First-principles data

| Formula | Symmetry | System | Theory | Remark | Result |
|---|---|---|---|---|---|
| Mn2FeN3 | I4/mmm, #139 | (112) surface | r2SCAN | - | WF 4.01 eV |
| Sr4GeO6 | R-3c, #167 | - | r2SCAN | - | incompressibility 103 GPa |
| Hf3Sn2B3 | P-6m2 | (10-10) surface, slab: large | r2SCAN | - | H adsorption energy (r2SCAN) -0.91 eV |
| BaLa9As8SeS | Pmmm | - | r2SCAN+rVV10 | - | crystallographic density D_x 5.89 g/cm³; energy relative to competing phases 24 meV atom⁻¹; cohesive energy 5.47 eV per atom; total DOS at the Fermi energy 0.16 per eV per atom |
| BiAsO3 | Pna21, #33 | - | r2SCAN | - | crystallographic density D_x 6.44 g/cm³; energy relative to competing phases 40 meV atom⁻¹; cohesive energy 4.04 eV per atom |
| Sr4ZrGe3O12 | Im-3m | ion: O, by: vacancy, directions: 3 | r2SCAN (on a learned potential's structures, which DFT didn't relax again where its forces were small, with any size correction from that potential's own relaxations) | - | activation barrier for oxygen vacancy migration in three dimensions 0.20 eV |
| Sr2Pt2Al | Immm, #71 | - | r2SCAN | - | incompressibility 67 GPa |
| Sc3ThTiCN4 | C2/m, #12 | (100) surface | r2SCAN | - | surface energy γ 0.60 J m-2 |
| CdAs2O6 | P-31m | gap: G0W0, wavelength: 589, thickness: 500 | r2SCAN+rVV10 with independent particles and G0W0's gap, at 589 nm | - | refractive index at 589 nm (for photon energies below the direct gap) 1.88; refractive-index anisotropy Δn at 589 nm (when below the direct energy gap) 0.049 |
| Sr4ThB10C10 | P4/m, #83 | - | PBEsol | - | cell volume per atom 11.3 Å^3/atom |
| TbLuBr3 | C2/m | compare: mixture | PBEsol | 4f levels left out | E_g (PBEsol) 0.55 eV |
| Ca12RhCu11As12 | P-62m, #189 | (11-24) surface | r2SCAN | on the RhCu5As6 side of (11−24), next to Rh | dissociative adsorption barrier of gas-phase CH4 (r2SCAN) 0.22 eV; kinetic barrier to dissociation of surface-bound CH4 with the r2SCAN meta-GGA 0.42 eV; r²SCAN transition state energy for dissociative chemisorption of CH4 0.22 eV |
| Hf4Si3As5 | P-42m, #111 | - | r2SCAN | - | formation enthalpy -0.78 eV per atom |
| Cu13Se2S5 | P21 | - | r2SCAN | - | crystallographic density D_x 6.00 g/cm³; energy relative to competing phases 24 meV atom⁻¹; cohesive energy 3.71 eV per atom; total DOS at the Fermi energy 0.26 per eV per atom |
| CaPd3N | Pm-3m, #221 | - | r2SCAN | - | magnetization M 0.00 μ_B/atom |
| Na2CuSb | Cmcm, #63 | (100) surface | r2SCAN+rVV10 | - | IP 2.56 eV |
| Li2Sr3(O2)4 | C2/m | - | r2SCAN | - | stabilisation energy of the self-trapped hole relative to the delocalised hole 1.38 eV; separation between the STH level and the top of the valence band 3.04 eV |
| zinc metagermanate ilmenite | - | - | HSE06 | - | cell volume per atom 9.9 Å^3/atom |
| Sc7HfAg4Ga4 | P-43m | - | r2SCAN | - | crystallographic density D_x 6.47 g/cm³; energy relative to competing phases 47 meV atom⁻¹; cohesive energy 4.04 eV per atom; total DOS at the Fermi energy 0.36 per eV per atom |
| Li3SbSe4 | Pmn21, #31 | (120) surface | r2SCAN+rVV10 | - | surface energy γ 0.31 J m-2 |
| MnFeSi2As2 | C2/m | - | r2SCAN | - | cell volume per atom 16.4 Å^3/atom |
| NaY5W12O32 | P2/m, #10 | - | r2SCAN | - | high-frequency dielectric constant ε_∞ (r2SCAN) 5.27 |
| AcTeBr | Pnma, #62 | - | r2SCAN | - | magnetization M 0.00 μ_B/atom |
| Fe2Cr4O15 | P1, #1 | - | r2SCAN+U+rVV10 | - | modulus of rigidity 20 GPa; Young's modulus E 47 GPa |